First-principles data

Nb2Mn3Ni (P63/mmc); r2SCAN meta-GGA; formation energy from the elements -0.09 eV/atom
monoclinic Ni2Te3O8 (C2/c, no. 15); r2SCAN meta-GGA; formation energy from the elements -1.13 eV/atom
orthorhombic RhMoSi (Pnma, no. 62); r2SCAN meta-GGA; formation energy from the elements -0.58 eV/atom
monoclinic Sn3TeS6 (C2, no. 5); vdW-DF3-opt2; formation energy from the elements -0.36 eV/atom
orthorhombic CoFeCaB6 (Imm2, no. 44); r2SCAN meta-GGA; formation energy from the elements -0.35 eV/atom
orthorhombic Cs5GeSbAs2 (Pnma, no. 62); HSE06 hybrid DFT; formation energy from the elements -0.45 eV/atom
monoclinic SiP (silicon phosphide) (Cm, no. 8); r2SCAN meta-GGA; formation energy from the elements -0.12 eV/atom [experiment: SiP (Cmc21): formation enthalpy = -15 kcal/mol]
Sr4TiTa3O12 (Im-3m); r²SCANh; formation energy from the elements -3.23 eV/atom
tetragonal ScSiSe (P4/nmm, no. 129); r2SCAN meta-GGA; formation energy from the elements -1.13 eV/atom
modderite (cobalt arsenide); r2SCAN meta-GGA; formation energy from the elements -0.19 eV/atom [experiment: formation enthalpy = -56.9 kJ/mol]
orthorhombic Zn4PtNi3 (Pmmm, no. 47); r2SCAN meta-GGA; formation energy from the elements -0.34 eV/atom
orthorhombic CoZnS2 (Pmc21, no. 26); r²SCAN+rVV10; formation energy from the elements -0.71 eV/atom
Na4ScAs (P4/nmm); r2SCAN meta-GGA; formation energy from the elements -0.47 eV/atom
orthorhombic MgYbB24C4 (Imm2, no. 44); r2SCAN meta-GGA; formation energy from the elements -0.24 eV/atom
tetragonal AlZnGeN3 (I-42d, no. 122); r2SCAN meta-GGA; formation energy from the elements -0.75 eV/atom
monoclinic WTiLi2N4 (Pc, no. 7); r2SCAN meta-GGA; formation energy from the elements -1.08 eV/atom
tetragonal Pb2RbCs3Si2 (P-42c, no. 112); HSE06 hybrid DFT; formation energy from the elements -0.16 eV/atom
orthorhombic GeSeS (I212121, no. 24); r²SCAN+rVV10; formation energy from the elements -0.35 eV/atom
monoclinic Rh3GaS6 (P21, no. 4); HSE06 hybrid DFT; formation energy from the elements -0.68 eV/atom
Dy3Fe2B10 (P2/m); r2SCAN meta-GGA; formation energy from the elements -0.56 eV/atom
Cs2AgAl3Te6 (C2/c); r2SCAN meta-GGA; formation energy from the elements -0.83 eV/atom
tetragonal CsAlO2 (cesium aluminate) (I41/amd, no. 141); r2SCAN meta-GGA; formation energy from the elements -2.66 eV/atom
monoclinic BiSr2Cs2AsO6 (P21, no. 4); r2SCAN meta-GGA; formation energy from the elements -2.02 eV/atom
monoclinic ScRb3Te3 (C2/m, no. 12); r2SCAN meta-GGA; formation energy from the elements -1.37 eV/atom